Computed values

NiCuAl (space group #44), (100) slab, d_slab = 6.8 Å by DFT-LDA → WF 4.24 eV
GeSi2C2Sn (space group Imm2), (100) surface, 7.8 Å film by r2SCAN meta-GGA → WF 4.81 eV